Calculated properties

At the level of a mean-field microkinetic model on optB88-vdW//rev-vdW-DF2 (worse than guessing on published processes), deposition of iridium on Ir(111) by thermal ALD cycles of Ir(CF3COCHCOCF3)(CO)2/N2H4 (doses: 10 Pa for 2 s then 100 Pa for 10 s, with 5 s purges, hfac: hexafluoroacetylacetonate) (remark: this model missed its lab check; the model has no sink for the precursor's carbon, so any that stays limits growth; self-limited growth) shows a net Ir growth per cycle at 400 °C of 3.1 atoms/nm².